Computed values

Ba5 O10 Ta2 (Cmc21) by r2SCAN => mean Bader atomic volume of barium 24.2 Å³, mean Bader atomic volume of tantalum 9.0 Å³, mean Bader atomic volume of oxygen 15.3 Å³
Cu1 Pr1 Sn1 (P63/mmc) by r2SCAN => mean Bader atomic volume of praseodymium 22.2 Å³, mean Bader atomic volume of copper 19.2 Å³, mean Bader atomic volume of tin 31.1 Å³
Rb2 Se2 Te1 Ti1 (C2/m) by r2SCAN+rVV10 => mean Bader atomic volume of rubidium 30.4 Å³, mean Bader atomic volume of titanium 11.6 Å³, mean Bader atomic volume of tellurium 56.5 Å³, mean Bader atomic volume of selenium 45.0 Å³
Ca3 Ga2 Sn2 (C2/m) by r2SCAN => mean Bader atomic volume of calcium 15.7 Å³, mean Bader atomic volume of gallium 28.1 Å³, mean Bader atomic volume of tin 42.9 Å³
Cu7 Rh3 (C2/m) by r2SCAN => mean Bader atomic volume of rhodium 15.3 Å³, mean Bader atomic volume of copper 11.0 Å³
LaAsP4 (P21/m) by r2SCAN => mean Bader atomic volume of lanthanum 22.6 Å³, mean Bader atomic volume of arsenic 26.9 Å³, mean Bader atomic volume of phosphorus 22.3 Å³
Cr1 Pd1 Rh2 (P4/mmm) by r2SCAN => mean Bader atomic volume of chromium 9.8 Å³, mean Bader atomic volume of rhodium 15.4 Å³, mean Bader atomic volume of palladium 14.7 Å³
Au1 Cs1 O2 Rb2 (Pnma) by r2SCAN+rVV10 => mean Bader atomic volume of cesium 35.2 Å³, mean Bader atomic volume of rubidium 25.5 Å³, mean Bader atomic volume of gold 32.9 Å³, mean Bader atomic volume of oxygen 16.3 Å³
Br1 Co2 La2 (P-6m2) by r2SCAN => mean Bader atomic volume of lanthanum 25.1 Å³, mean Bader atomic volume of cobalt 19.3 Å³, mean Bader atomic volume of bromine 35.5 Å³
F12 Pb1 Rb6 (R-3) by r2SCAN => mean Bader atomic volume of rubidium 26.3 Å³, mean Bader atomic volume of lead 13.2 Å³, mean Bader atomic volume of fluorine 18.1 Å³
Cu2 Hf1 Sn2 Y1 (P-3m1) by r2SCAN => mean Bader atomic volume of yttrium 17.1 Å³, mean Bader atomic volume of hafnium 15.6 Å³, mean Bader atomic volume of copper 16.4 Å³, mean Bader atomic volume of tin 27.7 Å³
Fe1 O12 P3 Ti2 (R-3c) by r2SCAN+U => mean Bader atomic volume of iron 10.9 Å³, mean Bader atomic volume of titanium 7.3 Å³, mean Bader atomic volume of phosphorus 2.8 Å³, mean Bader atomic volume of oxygen 15.4 Å³